interstitial H atom in the vicinity of the a-HfO2/a-In3GaZn2O8 interface, 0.2 Å into the amorphous HfO2 from interface 1, bonded to 1 O at charge +1, bonded to 1 In + 1 Zn at charge -1 by HISS (remark: one site in one model; shallow levels aren't counted) => stable charge across the gap of amorphous In3GaZn2O8 1 e